DFT results

Calculations on InPt$_{4}$Ce (F$\bar{4}$3m, #216) (-2% (001) biaxial strain) with DFT-r2SCAN (remark: doubtful: the average over energy may be far from the value at the Fermi level itself, and can even change the other way) yield a DOS near E$_{F}$ (about ±0.2 eV) of 0.734 states/eV per atom. Experimentally, unstrained Pt3V (phase not stated) has an ordered moment of 1 μB (for V, 1.7 K, atomically ordered). Calculations on D022 Pt$_{3}$V (I4/mmm, #139) ((100) biaxial strain, ε$_{∥}$ = +1.5%, ε$_{⊥}$ = 0) with DFT-PBEsol yield a DOS near E$_{F}$ (about ±0.2 eV) of 0.944 states/eV per atom, an avg. Fermi velocity v$_{F}$ of 3.074 10⁵ m/s, a spin polarisation in the vicinity of the Fermi level of 29.95 %, a max. atomic spin moment m$_{s}$ of 0.614 Bohr magnetons, a ΔE vs. the undeformed cell of 11.22 meV per atom and an average in-plane normal stress (+ tensile, − compressive) of 8.341 GPa. With DFT-r2SCAN, we obtain for Co$_{2}$CrGe (P4/mmm, #123) ((110) biaxial strain, ε$_{∥}$ = +1.6%, ε$_{⊥}$ = 0) a DOS near E$_{F}$ (about ±0.2 eV) of 0.459 states/eV per atom, an avg. Fermi velocity v$_{F}$ of 2.768 10⁵ m/s, a spin polarisation in the vicinity of the Fermi level of 63.54 %, a max. atomic spin moment m$_{s}$ of 2.350 Bohr magnetons, a ΔE vs. the undeformed cell of 8.282 meV per atom and an average in-plane normal stress (+ tensile, − compressive) of 7.007 GPa. With DFT-r2SCAN, we obtain for CoPt$_{7}$ (Fm$\bar{3}$m, #225) a DOS near E$_{F}$ (about ±0.2 eV) of 0.983 states/eV per atom, a spin polarisation in the vicinity of the Fermi level of -14.41 % and a max. atomic spin moment m$_{s}$ of 2.356 Bohr magnetons. Calculations on Sn$_{2}$Au$_{2}$ScY (P3m1, #156) with rev-vdW-DF2 (remark: doubtful: the average over energy may be far from the value at the Fermi level itself, and can even change the other way) yield a DOS near E$_{F}$ (about ±0.2 eV) of 0.231 states/eV per atom. Calculations on Pt5Cd (Cmmm) with TM yield a DOS near E$_{F}$ (about ±0.2 eV) of 0.914 states/eV per atom. With rMGGAC, we obtain for CuO (R3m, #160) a DOS near E$_{F}$ (about ±0.2 eV) of 1.129 states/eV per atom. With DFT-r2SCAN, we obtain for Co$_{2}$CrSe$_{4}$ (C2/m, #12) a DOS near E$_{F}$ (about ±0.2 eV) of 0.233 states/eV per atom, a spin polarisation in the vicinity of the Fermi level of 90.80 % and a max. atomic spin moment m$_{s}$ of 3.294 Bohr magnetons. Calculations on W$_{5}$Cr$_{2}$ (C2/m, #12) ((010) biaxial strain, ε$_{∥}$ = +2.4%, ε$_{⊥}$ = 0) with DFT-PBEsol yield a DOS near E$_{F}$ (about ±0.2 eV) of 0.562 states/eV per atom, a ΔE vs. the undeformed cell of 34.97 meV per atom and an average in-plane normal stress (+ tensile, − compressive) of 15.55 GPa. Calculations on ZrSnSe2Te2 (P-3m1) (-1.5% biaxial strain in the (0001) plane) with r2SCAN+rVV10 yield a DOS near E$_{F}$ (about ±0.2 eV) of 0.270 states/eV per atom. With r2SCAN+rVV10, we obtain for Al$_{3}$CuNiPdZr$_{3}$ (P$\bar{6}$, #174) (+0.75% (11$\bar{2}$0) biaxial strain) a DOS near E$_{F}$ (about ±0.2 eV) of 0.542 states/eV per atom, a ΔE vs. the undeformed cell of 1.339 meV per atom and an average in-plane normal stress (+ tensile, − compressive) of 1.618 GPa. Calculations on Sr2LiAgIn4Si2 (Amm2) with DFT-PBEsol yield a DOS near E$_{F}$ (about ±0.2 eV) of 0.235 states/eV per atom. Calculations on TaB2 (R-3m) with DFT-r2SCAN yield a DOS near E$_{F}$ (about ±0.2 eV) of 0.102 states/eV per atom. Measurements on MnSe2 (pyrite, Pa-3) find an ordered moment of 5 μB (for Mn). With vdW-DF-cx, we obtain for MnSe$_{2}$ (P$\bar{3}$m1, #164) a DOS near E$_{F}$ (about ±0.2 eV) of 0.521 states/eV per atom, an avg. Fermi velocity v$_{F}$ of 3.099 10⁵ m/s, a spin polarisation in the vicinity of the Fermi level of 2.69 % and a max. atomic spin moment m$_{s}$ of 3.168 Bohr magnetons. With DFT-PBEsol, we obtain for Co$_{3}$B$_{2}$ (Imma, #74) a DOS near E$_{F}$ (about ±0.2 eV) of 0.760 states/eV per atom, a spin polarisation in the vicinity of the Fermi level of -0.69 % and a max. atomic spin moment m$_{s}$ of 0.179 Bohr magnetons. Calculations on CdP$_{2}$ (R3m, #160) with rSCAN yield a DOS near E$_{F}$ (about ±0.2 eV) of 0.106 states/eV per atom. Calculations on Co$_{3}$HoB$_{2}$ (P6/mmm, #191) with DFT (LDA) (remark: doubtful) yield a DOS near E$_{F}$ (about ±0.2 eV) of 2.580 states/eV per atom and a spin polarisation in the vicinity of the Fermi level of -81.49 %. With r2SCAN+rVV10, we obtain for BaYCo4P4 (P4/mmm) (at 3 GPa) a DOS near E$_{F}$ (about ±0.2 eV) of 0.714 states/eV per atom. With DFT-r2SCAN, we obtain for Sc$_{2}$Yb$_{2}$O (P4/mmm, #123) (under 8 GPa) a DOS near E$_{F}$ (about ±0.2 eV) of 1.135 states/eV per atom. With DFT-r2SCAN, we obtain for GaAg$_{2}$Au$_{2}$ (Cmcm, #63) a DOS near E$_{F}$ (about ±0.2 eV) of 0.261 states/eV per atom and an E − E(C2/c) of 7.44 meV per atom. With DFT (LDA), we obtain for rocksalt HgSe (under 4.5 GPa) a DOS near E$_{F}$ (about ±0.2 eV) of 0.507 states/eV per atom and an avg. Fermi velocity v$_{F}$ of 7.247 10⁵ m/s. With DFT-PBEsol, we obtain for GaAlNi$_{3}$V (P4mm, #99) a DOS near E$_{F}$ (about ±0.2 eV) of 0.819 states/eV per atom. Calculations on Pb$_{2}$TiLiO$_{6}$ (I4/m, #87) with DFT-HSE06 yield a DOS near E$_{F}$ (about ±0.2 eV) of 0.232 states/eV per atom. With DFT (LDA), we obtain for AgPtIr$_{2}$W$_{4}$ (Pmm2, #25) a DOS near E$_{F}$ (about ±0.2 eV) of 0.540 states/eV per atom.